Simulation summary

HSE06 hybrid DFT run on CdZn5S3Se3 (space group Cm), neutral Se vacancy (site 2 of 3), 36-atom cell finished: calculated width of the largest electronic gap close to E_F = 2.392 eV, calculated energy gap between occupied and unoccupied states = 2.392 eV
SCAN+rVV10 run on Hf1 S4 Ti1 (space group C2/m, monoclinic) finished: directionally averaged hole effective mass (harmonic mean) = 0.300 mₑ